First-principles data

crystal	space group	system	theory	result
InGa3PAs3	R3m, no. 160	+2% uniaxial strain along [1-100]	GGA-PBEsol	frequency of the lowest Γ-point optical mode (negative values denote imaginary frequencies) 40.42 cm⁻¹
Pt8B3C	P422	on the lattice of Fe8B3C	MACE-MPA-0 (machine-learned potential)	frequency of the lowest Γ-point optical mode (negative values denote imaginary frequencies) -140.1 cm⁻¹
CaSnS3	R-3c, no. 167	-	SevenNet-0 (machine-learned potential)	frequency of the lowest Γ-point optical mode (negative values denote imaginary frequencies) -128.8 cm⁻¹
MgHfAg4	Cmmm, no. 65	-	optB88-vdW	frequency of the lowest Γ-point optical mode (negative values denote imaginary frequencies) 26.15 cm⁻¹
Ca2AlGeP	P2_1/m, no. 11	-	GGA-PBEsol	frequency of the lowest Γ-point optical mode (negative values denote imaginary frequencies) 71.95 cm⁻¹
Zn7S5Te2	R3m, no. 160	-	PET-MAD-S 1.6 (machine-learned potential)	frequency of the lowest Γ-point optical mode (negative values denote imaginary frequencies) 30.27 cm⁻¹; κ_l,avg (300 K) 10.99 W/(m·K); phonon thermal conductivity perpendicular to the c-axis at 300 K 12.02 W/(m·K); κ_ph ∥ c at 300 K 8.936 W/(m·K); mean κ_lat of the monoisotopic crystal at T = 300 K 11.43 W/(m·K)
Zr6PtPd	Pm-3, no. 200	-	MACE-MPA-0 (machine-learned potential)	frequency of the lowest Γ-point optical mode (negative values denote imaginary frequencies) 51.56 cm⁻¹
CaPdF6	Fm-3m, no. 225	+3% biaxial strain in the (111) plane, other dimensions held	r²SCAN	frequency of the lowest Γ-point optical mode (negative values denote imaginary frequencies) 38.38 cm⁻¹; average electronic part of the relative permittivity 2.203; static refractive index n(0) averaged over directions 1.484; birefringence n_∥ − n_⊥ relative to the optic axis -0.005
Pb3SnO6	R-3, no. 148	+2% uniaxial strain along [11-20]	GGA-PBEsol	frequency of the lowest Γ-point optical mode (negative values denote imaginary frequencies) 66.24 cm⁻¹; average electronic part of the relative permittivity 7.702; static refractive index n(0) averaged over directions 2.775
In4Sb3Bi	Amm2, no. 38	-	GGA-PBEsol	frequency of the lowest Γ-point optical mode (negative values denote imaginary frequencies) 22.90 cm⁻¹
TiTa2W3	Cmm2	-	EAM (force field)	frequency of the lowest Γ-point optical mode (negative values denote imaginary frequencies) 40.00 cm⁻¹
ZrGeS2Se2	P-3m1	-	r²SCAN+rVV10	frequency of the lowest Γ-point optical mode (negative values denote imaginary frequencies) 25.17 cm⁻¹
CdIn2GeSbAs3	Cm, no. 8	-1.5% uniaxial strain along [010]	SevenNet-l3i5 (machine-learned potential)	frequency of the lowest Γ-point optical mode (negative values denote imaginary frequencies) 46.89 cm⁻¹
MoNiCu2	P4mm, no. 99	-	GGA-PBEsol	frequency of the lowest Γ-point optical mode (negative values denote imaginary frequencies) 136.9 cm⁻¹; ρ_ph(300 K) in the ab plane 14.89 μΩ-cm; c-axis electron-phonon resistivity at 300 K 28.83 μΩ-cm; EPC constant λ 0.402; electronic mean free path at T = 300 K 5.853 nm
Hf5ZrO6	P-6, no. 174	+1.5% shear strain between [1-100] and [0001]	SevenNet-0 (machine-learned potential)	frequency of the lowest Γ-point optical mode (negative values denote imaginary frequencies) 81.87 cm⁻¹
LaMo2Ge2C	P4/mmm, no. 123	-	GGA-PBEsol	frequency of the lowest Γ-point optical mode (negative values denote imaginary frequencies) 121.8 cm⁻¹
Cu2HgSnSe3Te	Cm	-1% biaxial strain in the (010) plane	GGA-PBEsol	frequency of the lowest Γ-point optical mode (negative values denote imaginary frequencies) 33.26 cm⁻¹
EuAgBi	P6_3mc, no. 186	-	GGA-PBEsol	frequency of the lowest Γ-point optical mode (negative values denote imaginary frequencies) 61.68 cm⁻¹
IrRhAgGa	F-43m, no. 216	on the lattice of IrRhZnGa	r²SCAN	frequency of the lowest Γ-point optical mode (negative values denote imaginary frequencies) 164.0 cm⁻¹
AlGa3N2Sb2	P3m1, no. 156	-	GGA-PBEsol	frequency of the lowest Γ-point optical mode (negative values denote imaginary frequencies) -39.34 cm⁻¹
Cu2ZnSnS3Se	P1, no. 1	-1% uniaxial strain along [010]	GGA-PBEsol	frequency of the lowest Γ-point optical mode (negative values denote imaginary frequencies) 69.76 cm⁻¹
In3GaP2As2	Amm2	-	r²SCAN	frequency of the lowest Γ-point optical mode (negative values denote imaginary frequencies) 47.19 cm⁻¹
Pt2NiAl3	R3m, no. 160	-	HSE	frequency of the lowest Γ-point optical mode (negative values denote imaginary frequencies) 73.66 cm⁻¹
Ga2AlN2As	Cm	on the lattice of Ga2AlN2P	PET-OMAD-S (machine-learned potential)	frequency of the lowest Γ-point optical mode (negative values denote imaginary frequencies) 111.7 cm⁻¹